Calculations on HfMoNb$_{2}$ in Immm with r2SCAN meta-GGA yield a states at Fermi level with spin-orbit coupling of 1.02 per eV per atom.
Calculations on Sr3Bi2F in Pnma with r²SCAN+rVV10 yield a states at Fermi level with spin-orbit coupling of 0.25 per eV per atom.
Calculations on Fe$_{4}$PdPt$_{3}$ in Pmmm with r2SCAN meta-GGA yield a states at Fermi level with spin-orbit coupling of 0.61 per eV per atom.
With r2SCAN meta-GGA, we obtain for Sc5HfRh4 in P4/mmm a states at Fermi level with spin-orbit coupling of 0.52 per eV per atom and a cohesive energy with spin-orbit coupling of 5.53 eV/atom.
With r²SCAN+rVV10, we obtain for AgI$_{4}$K$_{2}$ in P2$_{1}$/m a states at Fermi level with spin-orbit coupling of 0.10 per eV per atom.
Calculations on Cs$_{3}$PaPu$_{2}$Te$_{6}$ in C2/m with r²SCAN+rVV10 yield a states at Fermi level with spin-orbit coupling of 0.75 per eV per atom.
With r2SCAN meta-GGA, we obtain for Au$_{15}$In$_{2}$Y$_{2}$ in R-3m a states at Fermi level with spin-orbit coupling of 0.33 per eV per atom.
With r2SCAN meta-GGA, we obtain for IrMo$_{2}$Rh$_{5}$ in Amm2 a states at Fermi level with spin-orbit coupling of 0.78 per eV per atom.
Calculations on Am$_{3}$Bi in P6$_{3}$/mmc with r²SCAN+rVV10 yield a states at Fermi level with spin-orbit coupling of 1.28 per eV per atom.
Calculations on Ba$_{2}$Pd$_{2}$Sb in C2/c with r²SCAN+rVV10 yield a states at Fermi level with spin-orbit coupling of 0.52 per eV per atom.
Calculations on Sc4Nb2C3Bi3 in C2/c with r2SCAN meta-GGA yield a states at Fermi level with spin-orbit coupling of 0.45 per eV per atom.
Calculations on PrPtGa in Pnma with r2SCAN meta-GGA yield a states at Fermi level with spin-orbit coupling of 0.53 per eV per atom.